AlTa₃C₂ MAX phase, cadmium substitutional on tantalum (Cd_Ta) (3-fold site), 1 in 24
functional: r²SCAN
lattice constant a: 3.099 Å
lattice constant c: 19.24 Å
mean distance from the doped site to its 3 nearest neighbours: 2.531 Å
change in volume per atom: 0.981 %

TiMnRuAl intermetallic in #216, (110)-oriented surface, 4.2 Å film
functional: PBEsol+SOC
remark: doubtful
surface energy: 2.3 J/m2

Co3Cu in P3m1
functional: MACE-MPA-0 (machine-learned potential)
elastic constant C44: 64.73 GPa
Poisson's ratio (Hill average): 0.306

Ti2Te in I4/mmm, (001) surface, 13.1 Å film
functional: HSE
work function: 4.1 eV